DFT results

Calculations on 12.5 cat.% Gd + 6.25 cat.% Si co-doped tetragonal HfO$_{2}$ (P42/nmc) with compensating O vacancies on 3.12% of O sites (stress-free, one quasi-random Hf26Gd4Si2O62 cell) with HSE06 on r2SCAN+rVV10 geometries (remark: not checked against measurements; the tetragonal cell is distorted, and is tetragonal only on average; 4f levels left out) yield a theoretical band gap E$_{g}$ (counting any defect levels) of 6.0 eV.
Calculations on the Au$_{Zn}$ defect in ordered ZnSe$_{0.25}$S$_{0.75}$ (P-43m, #215) (an ordered alloy) with r²SCAN yield a closest gold–sulfur distance, charge state 0 of 2.43 angstrom, a distance of the Au atom from the lattice site, charge 0 of 0.15 angstrom, a closest gold–sulfur distance, charge state -1 of 2.44 angstrom and a distance of the Au atom from the lattice site, charge -1 of 0.33 angstrom.
With r²SCAN, we obtain for a Zn atom (bonded to 4 O; 3.88 Å from the defect) at interstitial H (charge -1; as H on metal; nearest metals Zn at 1.6 Å, Zn at 1.9 Å, In at 2.0 Å, Zn at 2.2 Å and In at 3.4 Å) in amorphous InGaZnO_x (In/Ga/Zn molar ratio 5/1/6) (remark: such values missed their lab check; a learned potential made the glass; usually not the lowest form at this charge) a QCC C_Q for Zn-67 of -9.8 MHz and a η$_{Q}$ of 0.55.
Calculations on NO on OH/H-terminated Ge(100)-(2×1), one of each per dimer, with the OH groups all on one side of the dimer row (coverage 0.78 per nm², intact) with RPBE-D3//r2SCAN+rVV10 (remark: not checked against measurements; at best metastable, as a reacted form is lower in r2SCAN+rVV10) yield an E$_{ads}$ (negative for stable adsorption) of -0.19 eV.